At the PBEsol on HSE06 geometries level, Au substituting for Si in 3C-SiC (3C polytype, charge 0, spin 3/2, about Td symmetry, nucleus: Au with 4 C at 2.12 to 2.13 Å, part of the defect and with the most spin) shows a spin density integrated over the atom's Voronoi cell of 0.531 electrons. According to HSE06, Ta substituting for Hf complexed with Mg substituting for Hf in HfO<sub>2</sub> (Pca2<sub>1</sub>) (charge 0, spin 1/2, about C1 symmetry, nucleus: Hf with 7 O at 2.01 to 2.24 Å, 2.24 Å from the atom with the most spin) (remark: this charge is never the stable one; the electron may be partly the host's own) has a spin density integrated over the atom's Voronoi cell of -0.012 electrons, a spin-up minus spin-down p occupation in the atom's PAW sphere of -0.001 electrons and a d-projected spin magnetization within the atom's PAW sphere of -0.011 electrons.